La2Rh2Pd (#71)
functional: vdW-DF2
density of states within about 0.2 eV of the Fermi energy: 0.464 states/eV per atom

Ca4Ag2Ga (R-3m), (10-11) surface, 13.1 Å film
functional: optPBE-vdW
density of states within about 0.2 eV of the Fermi energy: 0.605 states/eV per atom

Mg7In2 (#162)
functional: WC
remark: doubtful
density of states within about 0.2 eV of the Fermi energy: 0.323 states/eV per atom

Ta6VFe (100) (#139), film thickness 8.9 Å
functional: PBEsol
density of states within about 0.2 eV of the Fermi energy: 1.089 states/eV per atom

tantalum(IV) telluride (TaTe2) (#160), freestanding sheet, 1L
functional: r2SCAN+rVV10
density of states within about 0.2 eV of the Fermi energy: 0.884 states/eV per atom

CuIn3 (110) (#11), film thickness 7.1 Å
functional: PBEsol
remark: doubtful
density of states within about 0.2 eV of the Fermi energy: 0.385 states/eV per atom

PdNi2B (#63)
functional: EV93
density of states within about 0.2 eV of the Fermi energy: 0.637 states/eV per atom

copper aluminium diselenide (CuAlSe2) (#160)
functional: r2SCAN+rVV10
density of states within about 0.2 eV of the Fermi energy: 0.057 states/eV per atom

YMnFeGe2, (100) film, about 8 Å thick
functional: HSE06
density of states within about 0.2 eV of the Fermi energy: 0.314 states/eV per atom
spin polarization near the Fermi level: 46.91 %
maximum local spin moment: 3.785 Bohr magnetons

SrZn (001) (#62), film thickness 9.3 Å
functional: PBEsol
density of states within about 0.2 eV of the Fermi energy: 0.921 states/eV per atom

Sc3RhNi2 (P4/mmm), (110) surface, 4.4 Å film
functional: HSE06
remark: doubtful
density of states within about 0.2 eV of the Fermi energy: 0.517 states/eV per atom

Hf3Ir2CuAl3 (10-10) (#189), film thickness 6.2 Å
functional: r2SCAN
remark: doubtful
density of states within about 0.2 eV of the Fermi energy: 0.631 states/eV per atom

Hf2RuZn (110) (#123), film thickness 13.6 Å
functional: r2SCAN+SOC
density of states within about 0.2 eV of the Fermi energy: 0.478 states/eV per atom

Sr2FeO3 (Immm)
functional: PBEsol
density of states within about 0.2 eV of the Fermi energy: 0.483 states/eV per atom
spin polarization near the Fermi level: -79.91 %
maximum local spin moment: 2.256 Bohr magnetons
experiment: Sr2FeO3 (phase not stated): ordered moment = 3.1 μB (for Fe)

MnRhCoSi (#216)
functional: HSE06
density of states within about 0.2 eV of the Fermi energy: 0.213 states/eV per atom
spin polarization near the Fermi level: 61.33 %
maximum local spin moment: 3.777 Bohr magnetons

CaPd2InGa, thin film exposing the (100) face, thickness t ≈ 9 Å (ordered-cell indices), Si substitution at the outermost Ga sites
functional: HSE06
density of states within about 0.2 eV of the Fermi energy: 0.393 states/eV per atom

MgPt2In (100) (#139), film thickness 8.3 Å
functional: PBEsol
remark: doubtful
density of states within about 0.2 eV of the Fermi energy: 0.439 states/eV per atom

BaAgSi (P213), (001) surface, 13.6 Å film
functional: PBEsol
density of states within about 0.2 eV of the Fermi energy: 0.573 states/eV per atom

V8Mo3 (C2/m), (100) surface, 10.7 Å film
functional: PBEsol
density of states within about 0.2 eV of the Fermi energy: 1.269 states/eV per atom

BaPdSi (001) (#198), film thickness 13.3 Å
functional: MS-B86bl
density of states within about 0.2 eV of the Fermi energy: 0.484 states/eV per atom

Ti3C2O (C2/m), (010) surface, 9.1 Å film
functional: r2SCAN
density of states within about 0.2 eV of the Fermi energy: 0.464 states/eV per atom

CaRuCuSi2, thin film exposing the (100) face, thickness ≈ 8 Å
functional: PBEsol
density of states within about 0.2 eV of the Fermi energy: 0.629 states/eV per atom

ScAlGe (#63)
functional: LDA
density of states within about 0.2 eV of the Fermi energy: 0.316 states/eV per atom

Nb8Fe (001) (#69), film thickness 13.6 Å
functional: N12
density of states within about 0.2 eV of the Fermi energy: 1.127 states/eV per atom

Mg3La3Pt2Pd (P-62m), (10-10) surface, 19.8 Å film
functional: HSEsol
density of states within about 0.2 eV of the Fermi energy: 0.680 states/eV per atom

Fe2AgS3, thin film exposing the (001) face, thickness ≈ 11 Å
functional: PBEsol
density of states within about 0.2 eV of the Fermi energy: 0.725 states/eV per atom
spin polarization near the Fermi level: -5.17 %
maximum local spin moment: 2.180 Bohr magnetons

TaMoSi (Pnma), (100) surface, 13.6 Å film
functional: AM05
density of states within about 0.2 eV of the Fermi energy: 0.706 states/eV per atom

BaHfAu2Ga2 (11-20) (#187), film thickness 6.7 Å
functional: PBEsol
density of states within about 0.2 eV of the Fermi energy: 0.615 states/eV per atom

Au4Cu3 (I4/mmm), (100) surface, 7.3 Å film
functional: optPBE-vdW
density of states within about 0.2 eV of the Fermi energy: 0.311 states/eV per atom

ordered Hf0.2Ti0.8C (110) (#139), film thickness 8.7 Å
functional: r2SCAN+rVV10
density of states within about 0.2 eV of the Fermi energy: 0.150 states/eV per atom

Mg5HfAu6 (100) (#12), film thickness 20.9 Å
functional: HISS
density of states within about 0.2 eV of the Fermi energy: 0.308 states/eV per atom

Pt5Cu (010) (#65), film thickness 5.8 Å
functional: r2SCAN
density of states within about 0.2 eV of the Fermi energy: 1.232 states/eV per atom